DFT results

With r2SCAN+D3(BJ), we obtain for CsLiSnBr6 (space group P312) a formation energy per atom of -1.5 eV/atom.

With rVV10, we obtain for Sc2GeS4 (space group R-3m) a formation energy per atom of -0.9 eV/atom.

With MACE-MPA-0 (machine-learned potential), we obtain for Sr3Cu2O5 (space group Immm) a formation energy per atom of -2.1 eV/atom.

Calculations on Zr3P2O3 (space group Cmcm) with LDA (remark: doubtful: it includes the strain energy of another functional's geometry) yield a formation energy per atom of -2.3 eV/atom.

Calculations on Cd4SSeTe2 (space group Pmm2) with rVV10 yield a formation energy per atom of -0.4 eV/atom.

Calculations on Te4AsP3Se2 (space group Cm) with RPA@r2SCAN yield a formation energy per atom of 0.1 eV/atom.

Calculations on Sb3AlN3P (space group P3m1) with LDA (remark: doubtful: it relaxed to a cell whose proportions differ from the given one's by over 8%) yield a formation energy per atom of 0.0 eV/atom.

With r2SCAN+rVV10, we obtain for CaNiSi2 (space group P6_3/mmc) a formation energy per atom of -0.6 eV/atom.

With rVV10, we obtain for AlSnSbTe4 (space group R3m) a formation energy per atom of -0.2 eV/atom.

With BEEF-vdW, we obtain for TaTiRu4Rh2 (space group P4/mmm) a formation energy per atom of -0.3 eV/atom.

Calculations on NaCu3O2 (space group P-3m1) with MACE-MPA-0 (machine-learned potential) yield a formation energy per atom of -0.7 eV/atom.

With r2SCAN+D3(BJ), we obtain for Y2SnN (space group R-3m) a formation energy per atom of -1.4 eV/atom.